Relaxed structures from a DFT study of randomly placed Cl atoms on Mo sites in Mo3Si (Pm-3n); 6.2 per 100 lattice sites, or 8% of the Mo sites

They can include metastable forms, forms that only their symmetry keeps from distorting, and reference structures, such as a clean host or a free molecule. Many lattices were held, and may come from another functional. Learned potentials proposed many of the starting structures, and made any amorphous part.

A periodic cell (12 Cl, 132 Mo and 48 Si atoms), relaxed in PBEsol with the lattice free:
192
Lattice="-0.0049 -9.6407 -9.8004 -0.016 -9.6877 9.8467 -14.6284 -0.0159 0.0077" pbc="T T T"
Si -4.909 -9.645 -9.781
Mo -8.611 -9.739 -7.357
Mo -13.528 -9.61 -7.376
Mo -1.313 -9.616 -7.38
Si -7.543 -7.454 -7.401
Si -2.478 -12.047 -7.323
Mo -11.012 -9.696 -7.329
Mo -6.154 -9.665 -7.343
Mo -3.739 -9.636 -7.319
Si -12.32 -7.037 -7.077
Mo -9.793 -12.086 -6.106
Mo -4.924 -12.036 -6.125
Mo -0.036 -12.022 -6.135
Mo -9.837 -7.303 -6.14
Mo -4.914 -7.266 -6.075
Mo -0.106 -7.148 -6.145
Mo -12.213 -10.885 -5.065
Si -0.209 -9.556 -5.043
Mo -12.189 -13.328 -4.893
Mo -7.353 -13.266 -4.892
Mo -2.455 -13.329 -4.908
Mo -2.51 -10.858 -4.921
Mo -7.374 -10.816 -4.897
Si -9.815 -9.696 -4.888
Si -4.95 -9.623 -4.858
Mo -12.334 -8.429 -4.919
Mo -7.428 -8.337 -4.903
Mo -2.548 -8.34 -4.907
Mo -12.2 -5.98 -4.822
Cl -1.852 -6.107 -4.691
Cl -6.654 -6.043 -4.602
Mo -14.63 -12.075 -3.686
Mo -9.789 -12.117 -3.659
Mo -4.919 -12.062 -3.689
Mo -9.793 -7.335 -3.692
Mo -0.031 -7.217 -3.647
Mo -4.881 -7.301 -3.514
Cl -10.968 -4.594 -3.125
Cl -13.204 -10.152 -3.016
Mo -10.934 -14.605 -2.453
Mo -13.477 -14.536 -2.504
Mo -8.54 -14.511 -2.477
Mo -6.127 -14.499 -2.489
Si -7.356 -12.069 -2.459
Mo -6.206 -9.693 -2.456
Mo -3.619 -9.708 -2.474
Mo -1.075 -9.674 -2.48
Si -2.445 -2.439 -2.45
Mo -3.711 -14.468 -2.441
Si -2.427 -12.02 -2.444
Mo -8.699 -9.75 -2.435
Si -12.324 -7.006 -2.433
Mo -8.706 -4.874 -2.368
Mo -6.198 -4.856 -2.351
Mo -1.194 -4.759 -2.41
Mo -13.318 -4.686 -2.424
Si -7.324 -2.491 -2.446
Mo -1.232 -14.386 -2.335
Si -12.111 -12.325 -2.276
Si -7.43 -7.347 -2.318
Mo -3.677 -4.862 -2.35
Si -2.567 -17.054 -2.157
Si -2.539 -7.392 -2.221
Cl -11.01 -9.072 -2.082
Mo -4.905 -12.118 -1.266
Mo -14.609 -7.235 -1.263
Mo -9.628 -16.967 -1.225
Mo -4.946 -16.905 -1.207
Mo -0.171 -16.841 -1.151
Mo -14.625 -12.154 -1.159
Mo -9.747 -12.158 -1.183
Mo -9.781 -7.226 -1.168
Mo -4.892 -2.471 -1.196
Mo -9.746 -2.394 -1.189
Mo -0.057 -2.357 -1.193
Mo -4.982 -7.239 -1.064
Cl -12.48 -15.889 -0.767
Si -14.393 -9.76 -0.171
Si -4.939 -9.834 -0.21
Mo -7.346 -15.708 -0.087
Mo -7.315 -13.317 -0.053
Mo -12.206 -5.987 -0.062
Si -0.062 -19.252 0.033
Mo -7.304 -18.141 0.022
Si -9.765 -14.559 0.045
Si -4.897 -14.447 -0.046
Mo -2.492 -13.154 0.019
Mo -2.463 -10.705 0.02
Mo -7.434 -8.499 0.014
Mo -7.412 -6.059 0.045
Mo -2.397 -6.056 -0.025
Si -14.627 -4.826 -0.01
Si -9.841 -4.82 -0.028
Mo -2.453 -3.656 0.016
Mo -7.339 -3.641 0.031
Mo -12.239 -3.519 0.008
Mo -7.303 -1.234 -0.004
Mo -2.489 -1.215 0.019
Mo -12.225 -1.028 0.027
Mo -2.552 -18.127 0.13
Mo -2.55 -15.635 0.06
Si -0.138 -14.423 0.12
Mo -12.203 -13.542 0.111
Mo -12.132 -11.072 0.125
Mo -7.321 -10.915 0.055
Mo -12.131 -8.515 0.054
Si -4.905 -4.92 0.078
Si -9.729 -9.806 0.188
Cl -11.962 -18.009 0.739
Cl -2.016 -8.353 0.677
Mo -9.75 -16.961 1.187
Mo -4.871 -12.038 1.241
Mo -14.559 -7.248 1.226
Mo -9.776 -2.423 1.243
Mo -4.904 -2.427 1.237
Mo -0.051 -2.364 1.223
Mo -4.926 -16.916 1.259
Mo -0.243 -16.832 1.269
Mo -9.689 -12.18 1.288
Mo -0.031 -12.03 1.272
Cl -4.703 -7.927 1.325
Mo -9.767 -7.278 1.254
Si -12.161 -7.072 2.204
Mo -8.405 -14.536 2.36
Mo -13.454 -9.731 2.383
Mo -13.417 -4.788 2.429
Mo -10.979 -4.797 2.432
Mo -1.214 -4.776 2.437
Si -12.23 -2.408 2.402
Si -2.585 -16.841 2.509
Mo -10.935 -14.528 2.511
Mo -13.457 -14.434 2.517
Mo -3.783 -14.409 2.468
Mo -1.307 -14.378 2.451
Si -7.231 -12.202 2.501
Si -12.147 -12.119 2.49
Si -2.45 -12.032 2.524
Mo -10.947 -9.733 2.532
Mo -8.513 -9.729 2.526
Mo -6.12 -9.697 2.532
Si -7.351 -7.24 2.464
Mo -8.57 -4.83 2.452
Mo -6.141 -4.82 2.475
Mo -3.69 -4.76 2.47
Si -7.339 -2.441 2.466
Cl -6.065 -15.155 2.553
Mo -3.664 -9.704 2.622
Mo -1.224 -9.637 2.591
Si -2.427 -6.909 2.992
Mo -4.955 -7.226 3.619
Mo -9.705 -12.16 3.741
Mo -4.839 -12.089 3.721
Mo -14.629 -12.007 3.727
Mo -14.613 -7.235 3.698
Mo -9.684 -7.233 3.689
Cl -12.347 -8.554 4.189
Si -9.398 -14.719 4.703
Mo -12.148 -6.18 4.822
Si -14.519 -4.812 4.843
Mo -12.185 -13.149 4.923
Mo -7.321 -8.497 4.927
Mo -7.339 -6.055 4.895
Si -9.789 -4.865 4.909
Si -4.916 -4.856 4.863
Si -4.51 -14.434 5.022
Si -14.424 -14.309 4.954
Mo -7.33 -13.373 5.01
Mo -2.323 -13.357 4.971
Mo -7.288 -10.963 4.954
Mo -2.457 -10.872 5.013
Mo -12.16 -10.769 4.981
Si -9.7 -9.728 4.974
Si -4.876 -9.685 4.952
Si -0.158 -9.628 5.038
Mo -2.512 -8.323 5.03
Cl -2.27 -5.949 5.641
Mo -9.712 -7.303 6.121
Mo -4.965 -7.313 6.117
Mo -9.741 -12.096 6.211
Mo -4.875 -12.129 6.2
Mo -14.63 -12.01 6.207
Mo -0.02 -7.248 6.152
Si -12.162 -7.574 6.867
Si -7.307 -7.293 7.328
Mo -13.467 -9.665 7.432
Mo -10.936 -9.707 7.414
Mo -8.499 -9.724 7.364
Mo -6.108 -9.732 7.389
Mo -3.714 -9.732 7.422
Si -12.244 -11.95 7.504
Mo -1.285 -9.671 7.459
Si -9.679 -9.744 9.777

A periodic cell (12 Cl, 132 Mo and 48 Si atoms), relaxed in PBEsol with the lattice free:
192
Lattice="4.8415 -9.6698 4.8495 14.7097 4.897 -0.0617 -0.0457 4.8493 14.6232" pbc="T T T"
Mo 9.797 2.421 1.176
Mo 14.818 2.434 1.231
Si 7.243 -2.57 2.177
Mo 8.582 0.048 2.339
Mo 13.531 0.082 2.332
Si 2.427 -2.413 2.444
Mo 1.157 -0.008 2.442
Mo 3.64 0.005 2.411
Mo 6.081 0.005 2.393
Mo 15.937 0.031 2.423
Si 7.384 2.422 2.422
Mo 10.971 -0.078 2.537
Si 12.472 2.623 2.684
Mo 4.826 -2.448 3.621
Mo 4.918 2.421 3.63
Mo 9.842 2.386 3.631
Mo 9.731 -2.459 3.734
Mo 14.734 -2.38 3.664
Mo 14.785 2.429 3.837
Cl 7.593 -1.151 4.22
Cl 12.5 -1.201 4.172
Si 14.74 5.085 4.614
Mo 17.155 -3.735 4.802
Mo 7.303 -3.497 4.847
Mo 2.511 -1.188 4.809
Mo 2.488 1.25 4.839
Mo 7.366 3.581 4.83
Si 9.875 4.8 4.848
Mo 7.28 -8.451 4.872
Mo 7.309 -5.971 4.88
Mo 12.219 -5.967 4.859
Si 4.907 -4.839 4.868
Si 9.772 -4.804 4.862
Si 14.718 -4.823 4.863
Mo 2.492 -3.663 4.874
Mo 12.271 -3.53 4.854
Mo 17.166 -1.219 4.865
Si 4.897 0.011 4.867
Mo 7.326 1.118 4.871
Mo 12.25 1.105 4.931
Si 9.903 0.004 4.995
Si 14.821 0.122 5.022
Mo 12.283 3.651 4.968
Mo 4.904 -2.393 6.036
Mo 9.696 2.443 6.048
Mo 9.746 -7.254 6.067
Mo 14.806 -2.424 6.109
Mo 4.889 2.463 6.057
Mo 4.87 -7.224 6.154
Mo 9.804 -2.478 6.17
Cl 14.578 3.14 6.152
Cl 18.346 -4.342 6.781
Si 12.357 -2.461 7.185
Si 7.314 -2.363 7.195
Si 2.604 -2.336 7.196
Si 11.898 2.433 7.202
Si 7.298 -7.242 7.279
Mo 11.039 -4.862 7.252
Mo 3.728 -4.781 7.28
Mo 6.139 -4.761 7.286
Mo 8.582 -4.833 7.254
Mo 13.548 -4.846 7.282
Mo 16.026 -4.848 7.338
Mo 1.233 0.028 7.265
Mo 11.075 0.049 7.317
Mo 3.675 0.068 7.266
Mo 6.111 0.065 7.304
Mo 8.557 0.061 7.333
Si 7.307 2.434 7.277
Si 2.369 2.454 7.274
Mo 8.567 4.859 7.301
Mo 10.998 4.878 7.325
Mo 13.433 5.086 7.346
Si 17.098 -2.173 7.438
Mo 13.529 -0.083 7.407
Mo 15.987 0.063 7.357
Cl 9.908 -1.759 8.394
Cl 13.958 2.088 8.406
Mo 14.668 7.331 8.353
Mo 14.685 -2.462 8.548
Mo 4.915 -2.334 8.506
Mo 4.872 2.452 8.49
Mo 9.715 2.51 8.544
Mo 4.974 -7.068 8.633
Cl 16.444 1.409 9.391
Si 5.105 4.86 9.512
Si 9.772 -4.758 9.625
Mo 12.214 3.732 9.649
Si 14.736 4.897 9.637
Mo 7.334 -5.991 9.684
Si 4.859 -4.645 9.724
Mo 12.276 -3.653 9.697
Mo 7.299 -3.566 9.667
Mo 7.251 -1.129 9.691
Si 4.83 0.042 9.71
Mo 2.425 1.22 9.701
Mo 7.349 3.68 9.717
Mo 17.086 -3.485 9.759
Mo 2.495 -1.267 9.78
Mo 12.181 -1.251 9.778
Mo 17.142 -0.908 9.774
Mo 12.161 1.193 9.788
Mo 7.292 1.278 9.753
Mo 2.431 3.71 9.751
Si 9.772 4.906 9.752
Mo 12.215 6.116 9.775
Si 14.521 -0.238 9.897
Si 9.708 0.252 9.88
Mo 9.75 -2.401 10.764
Cl 18.892 -2.223 10.766
Mo 14.733 2.502 10.799
Mo 14.694 7.28 10.848
Mo 4.884 2.394 10.937
Mo 14.612 -2.47 11
Mo 4.878 -2.345 10.983
Mo 9.756 2.519 11.003
Si 7.383 -2.252 11.916
Si 12.349 2.639 11.926
Mo 11.001 -4.799 12.039
Mo 6.046 -4.8 12.128
Mo 8.539 -4.815 12.089
Mo 10.93 -0.007 12.15
Si 17.124 2.454 12.117
Mo 8.433 4.883 12.146
Mo 10.955 4.866 12.139
Mo 13.461 4.922 12.092
Mo 15.917 4.907 12.087
Si 12.162 -2.377 12.165
Mo 3.635 -0.006 12.18
Mo 6.054 0.011 12.152
Mo 13.426 0.04 12.196
Mo 15.864 0.032 12.247
Mo 8.502 0.057 12.176
Mo 18.335 0.107 12.237
Si 2.417 2.411 12.175
Si 7.27 2.482 12.162
Mo 5.923 4.859 12.168
Si 12.222 7.256 12.237
Si 16.869 -2.348 12.331
Mo 9.784 -2.355 13.275
Mo 14.706 2.521 13.298
Mo 4.766 -2.384 13.443
Mo 14.562 -2.364 13.432
Mo 4.853 2.386 13.366
Mo 9.667 2.433 13.435
Mo 9.702 7.279 13.395
Mo 14.71 7.263 13.36
Cl 7.125 -3.67 13.905
Cl 11.815 1.318 13.973
Mo 7.236 1.112 14.549
Mo 12.213 3.648 14.504
Si 0.082 4.727 14.478
Si 9.577 4.808 14.518
Si 4.787 4.854 14.545
Si 14.657 4.889 14.529
Mo 12.191 -3.5 14.576
Mo 7.246 -1.371 14.632
Mo 12.146 -1.027 14.646
Si 4.841 -0.022 14.624
Si 14.58 0.109 14.642
Mo 2.417 1.187 14.626
Mo 17.064 1.279 14.617
Mo 2.431 3.614 14.633
Mo 7.198 3.641 14.556
Mo 17.083 3.685 14.568
Mo 7.238 6.087 14.592
Mo 12.208 8.251 14.565
Si 4.749 -4.898 14.704
Mo 17.042 -1.133 14.658
Si 9.566 -0.096 14.677
Cl 12.002 5.865 15.25
Mo 9.696 -2.431 15.817
Mo 14.604 -2.365 15.84
Mo 4.808 2.422 15.808
Mo 14.671 2.494 15.819
Mo 4.777 -2.437 15.881
Mo 9.631 2.435 15.882
Cl 8.375 -4.532 16.295
Si 12.151 2.194 16.596
Si 12.106 -2.391 17.01
Mo 15.846 0.041 17.042
Mo 18.325 0.003 17.016
Mo 6.128 -4.903 17.064
Si 7.191 -2.347 17.124
Mo 3.592 -0.021 17.08
Mo 6.006 -0.015 17.052
Mo 8.474 0.003 17.061
Mo 10.914 0.01 17.064
Mo 13.401 0.016 17.067
Si 17.088 2.438 17.054
Mo 4.809 -2.433 18.329
Mo 9.706 -2.35 18.28

A periodic cell (12 Cl, 132 Mo and 48 Si atoms), relaxed in PBEsol with the lattice free:
192
Lattice="4.8368 -9.6637 4.8389 14.6972 4.8911 -0.0688 -0.0577 4.8587 14.6283" pbc="T T T"
Mo 9.783 2.411 1.166
Mo 14.804 2.426 1.223
Si 7.231 -2.551 2.177
Mo 8.566 0.047 2.328
Mo 13.519 0.08 2.317
Si 2.427 -2.414 2.439
Mo 1.154 -0.01 2.441
Mo 3.635 0.004 2.403
Mo 6.07 0.011 2.376
Mo 15.922 0.026 2.408
Si 7.377 2.42 2.417
Mo 10.962 -0.072 2.54
Si 12.466 2.62 2.683
Mo 4.825 -2.442 3.618
Mo 14.722 -2.388 3.643
Mo 4.916 2.42 3.622
Mo 9.836 2.384 3.625
Mo 9.73 -2.454 3.728
Mo 14.775 2.421 3.827
Cl 7.625 -1.16 4.231
Cl 12.499 -1.183 4.172
Si 14.726 5.082 4.604
Mo 12.209 -5.963 4.838
Si 9.762 -4.801 4.848
Si 14.707 -4.829 4.842
Mo 17.14 -3.741 4.781
Mo 7.298 -3.496 4.842
Mo 12.264 -3.524 4.83
Mo 2.513 -1.189 4.805
Mo 17.155 -1.224 4.85
Mo 2.487 1.247 4.832
Mo 7.364 3.576 4.825
Si 9.87 4.794 4.844
Mo 7.267 -8.452 4.856
Mo 7.299 -5.97 4.869
Si 4.9 -4.836 4.861
Mo 2.493 -3.662 4.87
Si 4.905 0.008 4.857
Mo 7.325 1.114 4.867
Mo 12.245 1.113 4.936
Si 9.902 0.015 4.993
Si 14.816 0.117 5.018
Mo 12.274 3.648 4.966
Mo 9.736 -7.248 6.049
Mo 4.904 -2.39 6.034
Mo 9.693 2.449 6.05
Mo 4.889 2.455 6.047
Mo 4.868 -7.216 6.147
Mo 14.801 -2.427 6.088
Cl 14.569 3.143 6.14
Mo 9.801 -2.476 6.165
Cl 18.324 -4.334 6.767
Mo 11.035 -4.856 7.232
Mo 8.577 -4.824 7.239
Si 12.36 -2.461 7.159
Si 7.314 -2.351 7.192
Si 2.605 -2.334 7.196
Si 11.889 2.457 7.225
Si 7.293 -7.238 7.259
Mo 16.013 -4.86 7.317
Mo 3.731 -4.775 7.279
Mo 6.138 -4.752 7.274
Mo 13.54 -4.848 7.262
Mo 1.233 0.036 7.263
Mo 3.673 0.068 7.263
Mo 6.108 0.065 7.308
Mo 8.551 0.064 7.34
Mo 11.073 0.063 7.302
Si 7.3 2.437 7.276
Si 2.361 2.459 7.263
Mo 8.554 4.864 7.3
Mo 10.982 4.883 7.328
Si 17.092 -2.166 7.424
Mo 13.518 -0.092 7.394
Mo 15.983 0.072 7.356
Mo 13.414 5.066 7.352
Cl 9.935 -1.753 8.385
Cl 13.996 2.045 8.379
Mo 14.653 7.318 8.361
Mo 14.687 -2.471 8.529
Mo 4.92 -2.324 8.509
Mo 4.862 2.458 8.474
Mo 9.69 2.516 8.547
Mo 4.973 -7.059 8.627
Cl 16.458 1.406 9.404
Mo 7.333 -5.989 9.649
Si 9.775 -4.743 9.593
Si 14.726 4.876 9.627
Si 4.871 -4.633 9.727
Mo 7.31 -3.557 9.651
Mo 12.278 -3.646 9.678
Mo 17.079 -3.486 9.748
Mo 7.253 -1.131 9.721
Si 4.826 0.053 9.715
Mo 2.421 1.241 9.69
Mo 12.146 1.211 9.748
Mo 2.447 3.749 9.726
Mo 7.298 3.697 9.712
Mo 12.188 3.728 9.669
Mo 2.503 -1.257 9.781
Mo 12.17 -1.241 9.756
Mo 17.137 -0.913 9.762
Mo 7.277 1.285 9.755
Si 9.734 4.913 9.75
Mo 12.188 6.107 9.775
Si 14.524 -0.256 9.866
Si 9.695 0.258 9.883
Mo 9.763 -2.379 10.75
Cl 18.887 -2.213 10.76
Mo 14.722 2.5 10.775
Mo 4.866 2.401 10.927
Mo 14.668 7.251 10.857
Mo 14.604 -2.475 10.979
Mo 4.883 -2.334 10.99
Mo 9.725 2.533 11.003
Si 12.334 2.585 11.944
Mo 8.557 -4.81 12.017
Mo 10.999 -4.793 12.016
Si 7.425 -2.309 11.966
Mo 6.103 -4.762 12.118
Mo 13.429 0.04 12.14
Si 17.105 2.455 12.11
Mo 8.404 4.893 12.138
Mo 10.935 4.861 12.135
Mo 13.429 4.901 12.085
Mo 15.892 4.906 12.08
Si 12.14 -2.355 12.151
Mo 3.625 0.002 12.18
Mo 6.056 0.005 12.155
Mo 15.867 0.025 12.23
Mo 8.496 0.067 12.175
Mo 10.952 0.056 12.154
Mo 18.333 0.104 12.234
Si 2.408 2.416 12.165
Si 7.237 2.491 12.15
Mo 5.899 4.871 12.159
Si 12.197 7.245 12.234
Si 16.858 -2.352 12.32
Mo 9.752 -2.352 13.264
Mo 14.675 2.507 13.272
Mo 4.749 -2.377 13.439
Mo 14.535 -2.357 13.414
Mo 4.833 2.393 13.361
Mo 9.617 2.464 13.428
Mo 9.676 7.281 13.383
Mo 14.685 7.256 13.36
Cl 6.76 -3.578 14.083
Cl 11.663 1.383 14.068
Si 9.844 -4.778 14.299
Mo 7.219 1.146 14.55
Mo 7.172 3.661 14.547
Mo 12.201 3.675 14.507
Si 0.059 4.73 14.489
Si 9.548 4.828 14.509
Si 4.761 4.862 14.532
Si 14.63 4.882 14.516
Mo 12.144 -3.485 14.552
Mo 7.226 -1.319 14.639
Mo 12.121 -0.997 14.617
Si 4.819 -0.007 14.62
Si 14.527 0.129 14.607
Mo 2.4 1.192 14.623
Mo 17.029 1.279 14.609
Mo 2.41 3.616 14.632
Mo 17.054 3.686 14.558
Mo 7.214 6.1 14.58
Mo 12.186 8.251 14.55
Si 4.661 -4.969 14.711
Mo 16.984 -1.144 14.651
Si 9.531 -0.112 14.668
Cl 11.97 5.891 15.251
Mo 9.666 -2.416 15.809
Mo 14.568 -2.356 15.815
Mo 4.789 2.434 15.807
Mo 14.641 2.501 15.804
Mo 4.755 -2.415 15.911
Mo 9.609 2.46 15.891
Cl 8.346 -4.509 16.284
Si 12.136 2.227 16.633
Si 12.076 -2.375 16.983
Mo 13.376 0.027 17.05
Mo 15.813 0.045 17.023
Mo 18.295 0.005 17.006
Si 17.052 2.444 17.043
Mo 6.106 -4.908 17.072
Si 7.178 -2.325 17.124
Mo 3.575 -0.01 17.077
Mo 5.989 0.007 17.054
Mo 8.458 0.027 17.054
Mo 10.896 0.024 17.057
Mo 4.788 -2.424 18.327
Mo 9.682 -2.336 18.268

A periodic cell (12 Cl, 132 Mo and 48 Si atoms), relaxed in PBEsol with the lattice free:
192
Lattice="0.1056 -9.8288 -9.7266 -0.002 -9.8409 9.7388 -14.482 -4.8399 0.0838" pbc="T T T"
Mo -9.559 -12.224 -8.533
Mo -4.703 -12.183 -8.264
Si -2.241 -11.936 -7.52
Mo -3.48 -9.68 -7.411
Mo -1.023 -9.738 -7.358
Mo -8.321 -14.707 -7.253
Mo -13.145 -14.592 -7.289
Mo -10.741 -14.7 -7.245
Si -11.945 -12.191 -7.244
Si -7.108 -12.218 -7.201
Mo -5.929 -9.751 -7.208
Mo -9.576 -12.217 -6.071
Mo -14.372 -12.166 -6.028
Cl -4.635 -7.997 -6.038
Cl -13.753 -16.973 -5.886
Cl -4.115 -12.345 -5.87
Si -4.549 -15.04 -5.096
Mo -2.321 -13.624 -4.907
Mo -7.26 -13.423 -4.871
Mo -2.357 -11.033 -4.928
Si -0.018 -9.694 -4.864
Mo -2.373 -8.546 -4.922
Mo -2.356 -6.077 -4.85
Mo -12.067 -18.409 -4.823
Mo -7.137 -15.959 -4.81
Mo -11.949 -15.862 -4.784
Si -9.561 -14.668 -4.805
Mo -11.999 -13.435 -4.821
Mo -12.018 -10.983 -4.812
Mo -7.189 -11.007 -4.765
Si -9.606 -9.787 -4.766
Mo -7.24 -8.532 -4.73
Si -4.739 -9.967 -4.462
Mo 0.01 -12.364 -3.766
Mo -4.707 -17.289 -3.669
Mo -4.87 -12.381 -3.661
Mo -4.791 -7.266 -3.686
Mo 0.03 -7.331 -3.685
Mo -9.615 -17.022 -3.558
Mo -9.61 -12.211 -3.597
Mo -9.645 -7.347 -3.589
Cl -6.05 -14.498 -3.067
Si -2.337 -12.469 -2.563
Mo -1.25 -9.765 -2.565
Mo -3.71 -14.808 -2.461
Si -2.445 -7.381 -2.474
Si -2.346 -17.202 -2.439
Si -12.081 -17.058 -2.429
Mo -1.142 -14.813 -2.445
Mo -13.27 -14.661 -2.418
Mo -10.77 -14.636 -2.381
Si -12.033 -12.233 -2.398
Mo -13.255 -9.777 -2.374
Mo -10.832 -9.783 -2.382
Si -7.176 -7.353 -2.363
Si -12.077 -7.335 -2.375
Mo -3.58 -4.879 -2.377
Mo -1.175 -4.947 -2.421
Mo -13.074 -19.638 -2.345
Si -7.125 -17.12 -2.295
Mo -8.314 -14.642 -2.334
Si -7.222 -12.093 -2.295
Mo -8.376 -9.753 -2.347
Mo -5.884 -9.739 -2.292
Mo -6.02 -4.883 -2.346
Cl -3.476 -10.172 -1.723
Cl -10.772 -19.555 -1.609
Mo 0.033 -12.311 -1.296
Mo 0.028 -7.402 -1.263
Mo -4.742 -17.182 -1.159
Mo -9.584 -17.027 -1.185
Mo -4.788 -12.216 -1.222
Mo -9.672 -7.344 -1.183
Mo 0.006 -2.473 -1.17
Mo -14.378 -22.065 -1.148
Mo -9.633 -12.209 -1.142
Mo -4.866 -7.294 -1.127
Mo -2.305 -18.378 -0.065
Mo -2.313 -15.874 -0.097
Si -4.781 -14.658 -0.067
Mo -2.372 -13.373 -0.095
Si 0.053 -9.885 -0.119
Mo -2.369 -8.726 -0.078
Mo -2.353 -6.216 -0.08
Mo -2.419 -1.148 -0.083
Si -4.741 -19.573 0.043
Mo -12.006 -15.906 0.026
Si 0.045 -14.724 -0.044
Mo -12.036 -13.469 0.035
Mo -12.071 -11.038 0.023
Si -9.671 -9.798 0.049
Mo -12.077 -8.57 0.009
Mo -12.067 -6.086 0.036
Mo -7.294 -6.097 0.005
Si -0.015 -4.973 -0.027
Si -9.671 -4.876 0.042
Si -4.817 -4.558 -0.029
Mo -2.404 -3.693 -0.03
Mo -11.957 -23.284 0.069
Mo -12.012 -20.848 0.122
Mo -7.151 -18.356 0.096
Mo -12.027 -18.315 0.111
Mo -7.188 -15.888 0.078
Si -9.586 -14.651 0.053
Mo -7.211 -13.434 0.064
Mo -7.241 -10.998 0.106
Mo -7.329 -8.533 0.078
Mo -7.243 -3.655 0.107
Mo -7.073 -20.786 0.173
Si -5.009 -9.466 0.303
Si -9.45 -19.461 0.441
Cl -2.509 -11.073 0.718
Mo -14.333 -22.006 1.241
Mo -14.419 -12.343 1.25
Mo -4.841 -12.244 1.239
Mo -9.63 -7.327 1.247
Mo -14.374 -17.176 1.25
Mo -9.59 -17.076 1.303
Mo -4.766 -17.058 1.305
Mo -9.652 -12.239 1.299
Cl -4.782 -6.707 1.279
Mo -14.454 -7.318 1.377
Si -2.106 -17.279 2.267
Si -11.909 -7.359 2.307
Mo -3.337 -5.13 2.348
Mo -1.286 -14.74 2.395
Mo -5.908 -14.612 2.387
Mo -13.406 -9.986 2.381
Mo -1.168 -9.907 2.434
Mo -10.998 -9.804 2.403
Si -2.265 -7.47 2.406
Mo -13.284 -19.586 2.492
Si -12.035 -17.16 2.512
Si -7.198 -17.071 2.504
Mo -13.229 -14.748 2.47
Mo -10.825 -14.699 2.485
Mo -8.36 -14.653 2.518
Si -12.033 -12.276 2.498
Si -7.243 -12.246 2.503
Mo -8.503 -9.802 2.482
Mo -3.635 -9.802 2.546
Si -7.285 -7.384 2.537
Mo -5.985 -4.919 2.452
Mo -10.827 -19.578 2.568
Mo -8.327 -19.575 2.646
Mo -6.1 -9.838 2.565
Si -2.508 -12.601 2.677
Cl -1.123 -4.257 2.749
Cl -3.665 -15.41 2.764
Mo -4.778 -7.512 3.543
Mo 0.001 -12.316 3.634
Mo -9.618 -17.144 3.726
Mo -14.422 -12.338 3.716
Mo -4.84 -12.253 3.695
Mo -9.664 -7.331 3.708
Mo -9.657 -12.232 3.8
Si -9.904 -9.74 4.669
Si 0.028 -14.737 4.822
Mo -12.043 -18.387 4.935
Mo -7.216 -15.952 4.943
Mo -12.05 -15.946 4.932
Si -14.454 -14.742 4.923
Si -9.629 -14.72 4.903
Mo -12.046 -13.529 4.929
Mo -7.212 -13.504 4.908
Mo -12.094 -11.062 4.949
Mo -7.223 -11.085 4.928
Mo -2.401 -11.078 4.914
Si -4.847 -9.85 4.938
Mo -2.384 -8.684 4.881
Mo -7.242 -8.56 4.942
Mo -2.352 -6.285 4.885
Si -4.864 -14.665 5.017
Mo -2.375 -13.512 5.007
Si -14.464 -9.945 5.099
Mo -4.75 -12.262 6.146
Mo 0.016 -12.317 6.091
Mo -14.463 -12.318 6.161
Mo -9.648 -12.454 6.262
Cl -8.535 -9.887 6.644
Mo -8.45 -14.821 7.315
Si -7.011 -12.396 7.258
Si -12.054 -12.338 7.338
Mo -3.688 -9.817 7.322
Mo -1.209 -9.848 7.291
Mo -10.839 -14.773 7.352
Mo -13.284 -14.719 7.377
Si -2.383 -12.28 7.361
Mo -6.166 -9.788 7.383
Mo -4.808 -12.171 8.634
Cl -9.02 -11.933 8.616
Si -14.474 -14.697 9.781
